{"formula": "Au4NiCd", "sg": "P4/mmm", "xc": "DFT-HSE06", "N(E) within ~0.2 eV of EF [states/eV per atom]": 0.289}
{"formula": "Eu4Sb2O", "sg": "I4/mmm", "case": "(001) plane strained biaxially by +1.6%", "xc": "DFT-PBEsol", "remark": "doubtful: the average over energy may be far from the value at the Fermi level itself, and can even change the other way", "N(E) within ~0.2 eV of EF [states/eV per atom]": 1.084}